Computed values

| Compound | System | Theory | Remark | Adsorption energy relative to the isolated gas-phase atom (positive = exothermic) [eV] |
|---|---|---|---|---|
| single Co adatom on α-cristobalite SiO2(101) with 4.9 Si-H per nm² | unreacted with the surface | PBEsol | the same calculation in r2SCAN+rVV10 missed its lab check; rests on an intact structure that is metastable against reacting with the surface | 0.42 |